DFT results

1. FeBi2 [I4/mcm]: PET-OMat-S (machine-learned potential) (remark: without LO-TO splitting) top zone-centre optical mode 111 cm⁻¹
2. Al3 In3 N1 P5 [P3m1, trigonal], at 3 GPa: PET-OMat-S (machine-learned potential) (remark: without LO-TO splitting) top zone-centre optical mode 515 cm⁻¹